With r2SCAN meta-GGA, we obtain for Y2Pt4AgAl3 (No. 115) a lightness (L*) of 80, an a* value of -1, a yellowness (b*) of 16 and a C* value in CIELAB color space of 16.

With r2SCAN meta-GGA, we obtain for Pd3Ga7 (No. 229) a lightness (L*) of 84, an a* value of 2, a yellowness (b*) of 0.00 and a C* value in CIELAB color space of 2.

Calculations on Cu5Zn4 (No. 139) with r2SCAN meta-GGA yield a lightness (L*) of 84, an a* value of 20, a yellowness (b*) of 10 and a C* value in CIELAB color space of 22.

Calculations on CrB-type YbSi with r2SCAN meta-GGA yield a lightness (L*) of 68, an a* value of -5, a yellowness (b*) of -1 and a C* value in CIELAB color space of 5.

With r2SCAN meta-GGA, we obtain for BaPtP2 (No. 10) a lightness (L*) of 69, an a* value of 5, a yellowness (b*) of 2 and a C* value in CIELAB color space of 5.

Calculations on HfZrP (No. 62) with r2SCAN meta-GGA yield a lightness (L*) of 76, an a* value of 1, a yellowness (b*) of 4 and a C* value in CIELAB color space of 4.

Calculations on Ta2MnFe3 (No. 166) with r2SCAN meta-GGA yield a lightness (L*) of 82, an a* value of -1, a yellowness (b*) of 4 and a C* value in CIELAB color space of 4.

Calculations on Y3Au2Ga7 (No. 65) with r2SCAN meta-GGA yield a lightness (L*) of 81, an a* value of -1, a yellowness (b*) of 2 and a C* value in CIELAB color space of 2.

Calculations on Sr3Ag2Si4 (No. 12) with r2SCAN meta-GGA yield a lightness (L*) of 68, an a* value of 5, a yellowness (b*) of -3 and a C* value in CIELAB color space of 6.

Calculations on La2Mg4PdCu (Amm2) with r2SCAN meta-GGA yield a lightness (L*) of 85, an a* value of 0.00, a yellowness (b*) of 3 and a C* value in CIELAB color space of 3.

With r2SCAN meta-GGA, we obtain for MgZr2 (No. 63) a lightness (L*) of 80, an a* value of 2, a yellowness (b*) of -1 and a C* value in CIELAB color space of 2.

With r2SCAN meta-GGA, we obtain for Ni3As2Se2 (No. 12) a lightness (L*) of 81, an a* value of 0.00, a yellowness (b*) of 6 and a C* value in CIELAB color space of 6.